Simulation summary

At the r2SCAN level, a Ga atom (neighbours O at 1.80, 1.84 and 1.93 Å; H at 1.65 Å; nearest metal Zn at 3.05 Å; 1.65 Å from the defect) at an O vacancy holding one H (charge +1; as H on metal; the missing O was bonded to 1 In, 1 Ga and 2 Zn; nearest metals Ga at 1.9 Å, Zn at 2.1 Å, Zn at 2.5 Å, In at 2.6 Å and Ga at 3.5 Å) in InGaZnO4 (amorphous, quench rate = 3 K/ps) (remark: not checked against measurements; a learned potential made the glass; without the cell's charged background, about 0.2 eV higher per unit of positive charge; with the core hole its sign may differ) shows a Ga 1s binding energy shift without final-state effects, relative to the Ga average in the defect-free film of 0.15 eV and an initial-state chemical shift of the Ga 1s XPS binding energy from the same atom's defect-free value of 0.27 eV.